First-principles data

According to r2SCAN+rVV10, Al2BaO6Sn (P-3m1, No. 164) has an electron effective mass of 0.44 mₑ.